Calculated properties

1. In$_2$Ca$_3$P$_4$ (space group Pnnm, No. 58), (100) face, outermost layer half a layer of Ca, subsurface In: DFT-r2SCAN scalar surface stress ½ Tr f (positive if tensile) 0.4 N/m